Computed values

Formula	Space group	System	Theory	Remark	Formation energy per atom [eV/atom]
BaAl$_{2}$ZrO$_{6}$	No. 155	-	DFT-LDA	doubtful: it includes the strain energy of another functional's geometry	-3.24
NaLaHf2O6	P4/mmm	-	DFT (PBE)	-	-3.18
MgAl$_{4}$ZrN$_{6}$	No. 8	-	PET-OMAD-S (machine-learned potential)	-	-1.41
Na$_{2}$SrPbS$_{4}$	No. 121	-	PBEsol+D3(BJ)	doubtful: it includes the strain energy of another functional's geometry	-1.11
YScAl2O6	P-3m1	-	DFT-LDA	doubtful: it includes the strain energy of another functional's geometry	-3.60
Zr4Se5S3	Cm	-	rev-vdW-DF2	-	-1.34
B2 MgSc	Pm-3m	started as Pmma	DFT (PBEsol)	-	-0.03
CrCo$_{3}$Si$_{4}$	No. 146	-	DFT (PBE)	doubtful: it includes the strain energy of another functional's geometry	-0.46
HgPbF$_{6}$	No. 123	-	DFT-LDA	-	-1.72
Li$_{3}$Cr$_{2}$FeO$_{6}$	No. 12	-	PBE+U	-	-2.26
InGa$_{2}$AlSb$_{4}$	No. 25	-	r2SCAN meta-GGA	doubtful: it includes the strain energy of another functional's geometry	-0.23
Re4S5Se3	P3m1	-	PBE+D3(BJ)	-	-0.28
AlB$_{2}$As$_{3}$	No. 63	-	PET-MAD-S 1.6 (machine-learned potential)	doubtful: it includes the strain energy of another functional's geometry	0.28
TaMoN	P4/nmm	-	MACE-MPA-0 (machine-learned potential)	-	-0.82
Mg2Zn3O5	R3m	-	SevenNet-l3i5 (machine-learned potential)	-	-1.90
Co$_{5}$Pt$_{3}$Ni$_{2}$	No. 10	-	MACE-MPA-0 (machine-learned potential)	-	-0.05